{"formula": "amorphous SiO2 with 4.1 OH/nm²", "case": "band of the N-C stretch of CH3 bonded to N (mixed with the N-C stretch of CH2 bonded to C and N; one mode per cell) at the reacting site after the step O-H* + (O)2Hf(NEtMe)2* → (O)3Hf(NEtMe)* + HNEtMe (earlier: Hf(NEtMe)4 binds at O-H and loses NEtMe as HNEtMe, then the grafted group loses NEtMe as HNEtMe to another O-H), simulation cell of 1.5 nm²", "xc": "DFT (PBEsol)", "remark": "not checked against measurements; one small patch, and a learned potential made the glass; the product may have lower forms; rough, from few k-points", "infrared intensity (per cell, summed over both in-plane directions) [km/mol]": 53}